TiGeSi (space group Imm2), aluminum-for-germanium substitution (Al_Ge), dopant: Al, 20%
functional: DFT (PBE)
density of states within about 0.4 eV of the Fermi level: 0.594 states/eV per atom

AgInSe2 (space group P4/nmm)
functional: PET-MAD-S 1.6 (machine-learned potential)
elastic constant C11: 84.63 GPa
elastic constant C12: 40.85 GPa
elastic constant C13: 41.33 GPa
elastic constant C33: 87.84 GPa
elastic constant C44: -5.53 GPa

Mg4Ge4SN7 (space group P1), far pair
functional: DFT (PBEsol)
interaction energy of the pair (negative for attraction): -0.377 eV

Ta₂NbC₃(0 0 1) slab (space group I4/mmm), 20.2 Å thick film
functional: DFT (PBE)
work function: 3.77 eV

RuNiGe2 (space group Pmn21), (100) surface, 6.3 Å film
functional: DFT (PBEsol)
surface energy: 1.86 J/m²

α-Ga2O3 (space group R-3c), (0001) surface, 6.7 Å film
functional: PET-MAD-S 1.6+D3(BJ) (machine-learned potential)
surface energy: 1.37 J/m²

InGaAl2P4 (space group P3m1), (11-20) surface, 3.9 Å film
functional: DFT (PBEsol)
electron affinity: 3.84 eV

ordered Sc₀.₈Al₀.₁Ga₀.₁N (space group R3̄m)
functional: DFT (r2SCAN)
remark: doubtful: it includes the strain energy of another functional's geometry
formation energy: -1.89 eV per atom

elemental silver(112̄0) slab (space group R3̄m), 5.7 Å thick film
functional: PET-OMAD-S (machine-learned potential)
surface energy: 1.20 J/m²
observed: Ag (Fm-3m): mean surface energy = 1.13 J/m² (solid-vapor interface)

β-lead monoxide (space group Pbcm), atomically thin sheet, number of layers: 2
functional: MACE-MPA-0+D3(BJ) (machine-learned potential)
cleavage energy: 0.47 J/m²

BaPbS₂ (space group R3̄m)
functional: GLLB-SC
remark: doubtful
hole mass (harmonic mean over directions): 0.625 m_e

ordered In₀.₅Ga₀.₅N (space group P4̄m2)
functional: PBEsol+D3(BJ)
bulk modulus: 172 GPa

delta′-dititanium nitride(1 1 0) slab, 7.3 Å thick film
functional: DFT (PBEsol)
work function: 3.36 eV

wurtzite SnC (space group P63mc), (11-20) surface, 3.5 Å film, hydrogen-capped
functional: HSE06@PBE
theoretical band gap: 4.60 eV

CaAg (space group Cmcm), (010) surface, 22.8 Å film
functional: DFT (LDA)
remark: doubtful
surface energy: 0.86 J/m²

trigonal dititanium carbide (space group R3̄m)
functional: PBE+rVV10L
theoretical band gap: 0.00 eV

ordered In₀.₅Ga₀.₅P₀.₅As₀.₅(112̄0) slab (space group P3m1), 8.1 Å thick film
functional: HSE06+D3(BJ)
ionization potential: 5.59 eV

2H-WS2 (space group P63/mmc), neutral S-on-W antisite, 24-atom cell
functional: r²SCAN+D3(BJ)
remark: doubtful: the k-points may have missed a band edge, or a crossing of bands
theoretical gap between filled and empty levels: 0.276 eV

V2TaMoSi4 (space group Pmm2)
functional: RPBE
density of states within about 0.4 eV of the Fermi level: 0.608 states/eV per atom

Hf3ZrN4 (space group Pm-3m), O substituting for N (next to 4 Hf and 2 Zr), 1 in 16
functional: SevenNet-0 (machine-learned potential)
substitution energy: -0.99 eV

chalcopyrite-type copper indium ditelluride(1 1 0) slab, 6.5 Å thick film
functional: DFT (PBE)
ionization potential: 4.72 eV

YScN₂(1 1 0) slab (space group P4/mmm), 11.8 Å thick film
functional: DFT (LDA)
remark: doubtful: it includes the strain energy of another functional's geometry
surface energy: 1.21 J/m²

CaCdCl4 (space group C2/m)
functional: PET-OMat-S+D3(BJ) (machine-learned potential)
shear modulus (Hill average): 9.20 GPa
Young's modulus (Hill average): 23.74 GPa

ordered Sn₀.₅Ge₀.₅, thin (100)-oriented layer, thickness ≈ 11 Å
functional: DFT (PBEsol)
work function: 4.32 eV

lutetium trifluoride (space group P3̄c1), neutral vacancy on the lutetium sublattice (V_Lu), cell size N_atoms = 24
functional: revPBE+D3(BJ)
theoretical widest gap near the Fermi level: 7.851 eV
theoretical gap between filled and empty levels: 0.041 eV

Ta₂TiVC₄ (space group C2/m)
functional: DFT (PBEsol)
shortest distance between two atoms: 2.133 Å

rock-salt LaTe (space group Fm-3m), Cl substituting for Te, 1 in 16
functional: DFT (r2SCAN)
lattice constant a: 6.461 Å
mean distance from the doped site to its 6 nearest neighbours: 3.167 Å
change in volume per atom: -1.372 %

HfZrTiN₃ (space group P3m1), neutral vacancy on the zirconium sublattice (V_Zr), 24-site supercell, all Δμ = 0 relative to the elemental phases
functional: DFT (PBE)
formation energy: 2.51 eV

hafnium mononitride (space group Fm3̄m), titanium-for-hafnium substitution (Ti_Hf), substituted fraction x = 1/16
functional: BLYP
density of states within about 0.4 eV of the Fermi level: 0.288 states/eV per atom

NiCu₂(1 0 0) slab (space group C2/m), 15.2 Å thick film
functional: DFT (PBE)
density of states within about 0.2 eV of the Fermi level: 0.860 states/eV per atom

wurtzite AlAs (space group P63mc), (10-10) surface, 10.5 Å film
functional: DFT (r2SCAN)
theoretical band gap: 1.92 eV
observed: bulk AlAs (sphalerite, F-43m): band gap = 2.23 eV (298 K)

ordered AlP₀.₅As₀.₅ (space group R3m), neutral vacancy on the aluminum sublattice (V_Al) (next to 3 As and 1 P), 28-site supercell, all Δμ = 0 relative to the elemental phases
functional: DFT (LDA)
remark: doubtful: it includes the strain energy of another functional's geometry
formation energy: 4.51 eV